Computed values

- MnCoB2 (Pmc21), neutral B vacancy (site 1 of 2), 32-atom cell: DFT-HSE06 density of states within about 0.4 eV of the Fermi level 0.203 states/eV per atom, spin polarisation near the Fermi level 9.29 %, net spin moment of the cell 35.05 μB, largest spin moment on one atom 3.386 μB
- Ir₃Si (I4/mcm), Ta-for-Ir substitution (13-fold site), 1 out of 24: DFT-PBEsol density of states within about 0.4 eV of the Fermi level 0.540 states/eV per atom
- Mg4Pt3 (R-3m): r2SCAN+SOC volume 17 Å³ per atom
- In₂Al₂NP₃ (Amm2): DFT-PBEsol volume 20 Å³ per atom
- SrH₂F₄ (Fddd): DFT-r2SCAN formation energy -2.8 eV per atom
- MgHgTe₂ (Pmn2₁), Cd-for-Hg substitution, 1 out of 8: r2SCAN+rVV10 substitution energy -0.7 eV
- MgCd₂Zn₄O₇ (Cm): DFT-r2SCAN lattice constant a 10.32 Å, lattice constant b 3.083 Å, lattice constant c 9.423 Å
- Ag₃InTiSe₄ (P4̄3m): DFT-HSE06 calculated widest gap near the Fermi level 2.169 eV, calculated gap between filled and empty levels 2.169 eV
- ZrRh₃Zn₂ (P3̄m1), (101̄0) slab, 7.5 Å thick: PET-MAD-S 1.6 (machine-learned potential) surface energy 2.2 J/m²
- HfAu₄Ga, slab cut parallel to the (100) plane, ~7 Å slab cut parallel to the {110} planes of the tetragonal parent structure: DFT-HSE06 work function 4.8 eV
- TiSnPtS₄Se₂ (Cm): rev-vdW-DF2 (remark: doubtful) mean electron effective mass 1.18 electron masses
- InSb₃S₆ (Cmc2₁), 2D slab, 2 ML: DFT-r2SCAN ionization potential 6.0 eV
- RhNbO₄ (P2/c), (0 0 1) slab, 12.8 Å thick: HISS calculated band gap 2.8 eV
- Cs₂HfCl₄Br₂ (C2/m), (1 0 0) slab, 19.1 Å thick: WC electron affinity 2.4 eV
- La₂AsTe (P4/mmm): DFT-HSE06 density of states within about 0.2 eV of the Fermi level 0.323 states/eV per atom, mean Fermi velocity 8.211 10⁵ m/s
- IrB (P-6m2), (11-20) surface, 4.5 Å film: SOGGA work function 5.4 eV
- Ni8AgCu3Sn4 (P4/mmm), Sb substituting for Sn (next to 4 Ag, 2 Cu and 8 Ni), 1 in 8: DFT-PBEsol density of states within about 0.4 eV of the Fermi level 0.554 states/eV per atom
- beta-PbO₂, Sc-for-Pb substitution, 1 out of 8: DFT-r2SCAN substitution energy -5.2 eV
- Sc₂RhGa₃ (P6₃/mmc), (101̄0) slab, 13.6 Å thick: optB88-vdW (remark: doubtful: it includes the strain energy of another functional's geometry) surface energy 1.3 J/m²
- CrRu3 (Imm2), (100) surface, 4.0 Å film: r2SCAN+rVV10 (remark: doubtful: it includes the strain energy of another functional's geometry) surface energy 3.5 J/m²
- Ta₂NbSiC₄ (P3m1), (112̄0) slab, 8.2 Å thick: DFT-r2SCAN surface energy 2.0 J/m²
- Mo₅Ag (C2/m), neutral Mo vacancy (site 2 of 3), 36-atom host supercell, Ag-rich regime: r2SCAN+SOC (remark: doubtful: it includes the strain energy of another functional's geometry) formation energy 3.1 eV
- RbAuSeS2 (C2/c): MS0 (remark: doubtful: it includes the strain energy of another functional's geometry) formation energy -0.5 eV per atom
- Au₂Cu₃InSn₆ (R3̄): DFT-PBEsol bulk modulus 79 GPa